{"compound": "Pd6TiZr2Mg3", "space_group": "Immm, No. 71", "method": "DFT-HSE06", "volume [Å³/atom]": 16.7}
{"compound": "Ca2SrNSb", "space_group": "P4/mmm, No. 123", "method": "HSE12", "theoretical smallest direct gap [eV]": 1.216}
{"compound": "NiPt2W", "space_group": "I-4m2, No. 119", "method": "EAM (force field)", "remark": "doubtful: it relaxed to a cell whose proportions differ from the given one's by over 8%", "elastic constant C44 [GPa]": 92.31, "Poisson's ratio (Hill average)": 0.425, "longitudinal speed of sound in a polycrystal [km/s]": 3.858, "transverse speed of sound in a polycrystal [km/s]": 1.389, "elastic Debye temperature [K]": 192.5}
{"compound": "Pd3Mo", "space_group": "P6_3/mmc, No. 194", "method": "DFT (LDA)", "volume [Å³/atom]": 14.3}
{"compound": "AgLa5S8", "space_group": "I-4, No. 82", "method": "SCAN", "remark": "doubtful: it includes the strain energy of another functional's geometry", "formation energy [eV/atom]": -2.26}
{"compound": "Sr3BrCl5", "space_group": "Amm2, No. 38", "system": "at the lattice parameters of Ba3BrCl5", "method": "DFT-HSE06", "theoretical band gap [eV]": 5.88}
{"compound": "SrMgTl2", "space_group": "Fm-3m", "method": "sX-LDA", "volume [Å³/atom]": 27.6}
{"compound": "Pb5SSe2Te2", "space_group": "R3m, No. 160", "method": "MACE-MPA-0 (machine-learned potential)", "lowest optical phonon at the zone centre (negative if imaginary) [cm⁻¹]": 21.16}